First-principles data

Q: What does r2SCAN meta-GGA give for monoclinic barium silver germanide Ba6Ag3Ge5 (space group No. 8)?
A: The ρλ along the worst axis is 135 ×10⁻¹⁶ Ω m².

Q: What does r2SCAN meta-GGA give for YPt4CuGa2 (space group R-3m)?
A: The R(450 nm) is 52 %, the R(550 nm) is 60 %, the R(633 nm) is 64 % and the R(650 nm) is 64 %.